HSE06 on r2SCAN geometries gives a Ga atom (bonded to 5 O; to 4 O without the defect; 2.58 Å from the defect) at interstitial H (charge -1; as a hydroxyl; nearest metals Ga at 2.4 Å, Zn at 2.4 Å, Ga at 2.6 Å, In at 2.8 Å and Zn at 2.9 Å) in amorphous 2:2:1 indium-gallium-zinc oxide (remark: such values missed their lab check; a learned potential made the glass; it may ionize in a larger cell; metals trap two of the electrons, and in HSE06 such forms are almost never as stable as charge +1) a quadrupole coupling C_Q of ⁷¹Ga of -20.8 MHz.

HSE06 on r2SCAN geometries gives a Ga atom (bonded to 4 O; to 5 O without the defect; 2.75 Å from the defect) at an O vacancy holding one H (charge -1; as H on metal; the missing O was bonded to 1 In, 1 Ga and 2 Zn; nearest metals Ga at 1.2 Å, Ga at 1.7 Å, Ga at 2.8 Å, Zn at 3.0 Å and In at 3.3 Å) in a-InGaZnO4 obtained at a quenching rate of 3 K ps⁻¹ (remark: such values missed their lab check; a learned potential made the glass; it may ionize in a larger cell; metals trap two of the electrons, and in HSE06 such forms are almost never as stable as charge +1) a quadrupole coupling C_Q of ⁷¹Ga of 14.8 MHz.